Simulation summary

Cu₃PO₄ (I4̄2m) by r2SCAN (remark: has imaginary modes) → most imaginary phonon frequency -113 cm-1
MgSn(PO4)2 (C2/m), electrons by r2SCAN+SOC → Seebeck coefficient at 900 K (doping 1e+18 per cm³) -570 μV/K, Seebeck coefficient at 900 K (doping 1e+19 per cm³) -373 μV/K, Seebeck coefficient at 900 K (doping 1e+20 per cm³) -187 μV/K, Seebeck coefficient at 900 K (doping 1e+21 per cm³) -63 μV/K
IrSF (P3m1), p-type conduction by r2SCAN+SOC (remark: The undoped crystal's own electrons and holes change the coefficient by 10 μV/K or more up to 10¹⁸ per cm³ at 900 K, and the second set's often at heavier doping and lower temperature too. Those values hang on the gap, and on giving electrons and holes the same relaxation time. r2SCAN usually makes a gap too narrow. HSE06 gives these bands a gap of 1.90 eV) → Seebeck coefficient at 600 K (doping 1e+18 per cm³) 629 μV/K, Seebeck coefficient at 600 K (doping 1e+19 per cm³) 431 μV/K, Seebeck coefficient at 600 K (doping 1e+20 per cm³) 239 μV/K, Seebeck coefficient at 600 K (doping 1e+21 per cm³) 95 μV/K
Ru7B3 (P63mc) by r2SCAN → mean phonon frequency (Ru) 176 cm-1, mean phonon frequency (B) 499 cm-1
Ba₃Gd₄O₉ (R3) by r2SCAN → formation energy -3.36 eV/atom
SrAlTaO₅ (C2/c) by r2SCAN → rms displacement at 298 K (Ta, a) 0.062 Å, rms displacement at 298 K (Ta, b) 0.059 Å, rms displacement at 298 K (Ta, c) 0.061 Å, rms displacement at 298 K (O, a) 0.088 Å, rms displacement at 298 K (O, b) 0.075 Å, rms displacement at 298 K (O, c) 0.090 Å
Ba₃Sc(CO₃)F₇ (Cmcm), conduction electrons by r2SCAN+SOC (remark: The electrons are so heavy that they may hop rather than move in bands, which the calculation assumes) → highest power factor over relaxation time (300 K) 2.6 ×10¹⁰ W/(m K² s), highest power factor over relaxation time (600 K) 2.1 ×10¹⁰ W/(m K² s), highest power factor over relaxation time (900 K) 1.6 ×10¹⁰ W/(m K² s)
arsenopyrite-type RhP₂ (P2₁/c) by r2SCAN → Frohlich mass (hole) 0.41 m_e, Frohlich mass (electron) 1.8 m_e
NiSn(BO₃)₂ (R3̄), for T = 300 K by r2SCAN+U → lattice thermal conductivity (a) 18 W/(m K), lattice thermal conductivity (b) 18 W/(m K), lattice thermal conductivity (c) 15 W/(m K)
Li₆WN₄ (P4₂/nmc), for T = 600 K by r2SCAN → frequency below which heat is carried (50%) 68 cm-1, frequency below which heat is carried (90%) 346 cm-1
Na₃BiMg₂O₆ (C2/m) by r2SCAN → isochoric specific heat at 298 K 0.570 J/(g K)
La₄MnSi₃O₁₃ (P6₃) by r2SCAN+U → rms displacement at 298 K (O, c) 0.092 Å, rms displacement at 298 K (O, perpendicular to c) 0.092 Å
CaBi₃O₆ (R3̄) by HSE06+SOC → undoped Seebeck coefficient (a, 300 K) 10 μV/K, undoped Seebeck coefficient (a, 600 K) 22 μV/K, undoped Seebeck coefficient (a, 900 K) 32 μV/K, undoped Seebeck coefficient (c, 300 K) 8 μV/K, undoped Seebeck coefficient (c, 600 K) 14 μV/K, undoped Seebeck coefficient (c, 900 K) 17 μV/K
BaPdRhO6 (P312) by r2SCAN (remark: without LO-TO splitting) → highest zone-center phonon 650 cm-1
Mg₂MnSe₃ (Imm2), for T = 300 K by r2SCAN+rVV10 → median free path (heat carriers) 150 nm, median speed (heat carriers) 2.3 km/s, median lifetime (heat carriers) 61 ps
half-Heusler FeZrTe by r2SCAN → rms displacement along one axis at 298 K (Fe) 0.063 Å, rms displacement along one axis at 298 K (Zr) 0.063 Å, rms displacement along one axis at 298 K (Te) 0.062 Å